{"compound": "Si at the Σ11 (113)[1-10] symmetric tilt grain boundary in fcc Al", "system": "1.08 solute atoms per nm²", "method": "GGA-PBEsol", "remark": "the same calculation in r2SCAN missed its lab check", "segregation energy from its most stable site in bulk Al (negative if bound) (most stable site) [eV]": -0.10}